Te2W, free-standing 2D crystal, uniaxial strain ε_yy = +3%, y in-plane and ⊥ shortest lattice vector by PBEsol => in-plane lateral strain -1.539 %
NbS2Se2W, free-standing 2D crystal, uniaxial ε = -0.5% along the shortest lattice translation by PBEsol => in-plane lateral strain 0.130 %
BiSb5Se3Te6, sheet, -0.75% uniaxial strain along a shortest lattice vector by PBEsol => in-plane lateral strain 0.174 %
SSe3SnTi, free-standing 2D crystal, uniaxial ε = +1% along the shortest lattice translation by r2SCAN => in-plane lateral strain -0.298 %